First-principles data

Formula & Space group & System & Functional & Remark & Result \\
\hline
ordered TiW$_{0.5}$Mo$_{0.5}$Te$_4$ & P$\bar{6}$m2 & - & HSE06 & - & DOS within ~0.4 eV of E$_F$ 0.149 states/eV per atom \\
Pu2O3 & P-3m1 & - & HSE12s & doubtful & DOS within ~0.2 eV of E$_F$ 0.465 states/eV per atom; spin polarisation near the Fermi level 100 % \\
ZnCoHf$_4$ & P4/mmm & - & SevenNet-0 (machine-learned potential) & - & Hill shear modulus 10.74 GPa; VRH-averaged elastic modulus E 31.26 GPa; C$_{11}$ 127.3 GPa; C$_{12}$ 119.3 GPa; C$_{13}$ 105.2 GPa; C$_{33}$ 127.8 GPa \\
Pd$_2$Ca$_6$Ge & P31m & neutral carbon interstitial, 27-atom simulation cell & r2SCAN & - & DOS within ~0.4 eV of E$_F$ 0.482 states/eV per atom \\
Nb4O5 & P42/nmc & As substituting for O (site 2 of 2), 1 in 20 & HSE06 & - & DOS within ~0.4 eV of E$_F$ 0.172 states/eV per atom \\
Pd$_3$Pt$_4$Ru & I4/mmm & - & MACE-MPA-0 (machine-learned potential) & - & wavenumber of the lowest-lying optical phonon at the Brillouin zone centre (negative if imaginary) 80.99 1/cm \\
Fe$_3$ZrGe$_2$ & P6$_3$/mmc & - & r2SCAN & - & lattice parameter a 4.003 angstrom; length of lattice vector c 12.61 angstrom \\
Ir$_2$ZrHfCa & I$\bar{4}$m2 & - & r2SCAN & - & theoretical band gap 0.00 eV \\
Fe$_3$CrTa$_2$ & R$\bar{3}$m & - & PBEsol & - & lattice parameter a 4.805 angstrom; length of lattice vector c 11.32 angstrom \\
Ba$_7$Sb$_4$O & C2/m & (010) facet, 8.5 Å thick film & HLE16 & - & ionization potential 3.35 eV \\
Ir$_8$W & I4/mmm & - & r²SCAN+SOC & - & theoretical band gap 0.00 eV \\
BiGdS$_3$ & Cm & - & rMS-RPBEl & - & largest local magnetic moment (spin contribution) 6.813 μB \\
Cu$_2$SiS$_3$ & Cmc2$_1$ & (100) facet, 10.8 Å thick film & r2SCAN & - & ionization potential 5.27 eV \\
Ag$_2$Pd$_5$Te & I4mm & neutral missing tellurium atom, relative to the pure elements, supercell of 32 atoms & r²SCAN+D3(BJ) & - & formation energy 2.88 eV \\
ZnTiN2 & Pna21 & (010) surface, 13.0 Å film & PBEsol+DMFT & - & largest long-lived d-shell local moment in the paramagnetic state 0.025 μB; largest unscreened (instantaneous) d-shell local moment 1.357 μB \\
InNi$_2$Mg & P4/mmm & neutral missing nickel atom, 32-atom simulation cell & r²SCAN+rVV10 & - & DOS within ~0.4 eV of E$_F$ 0.516 states/eV per atom \\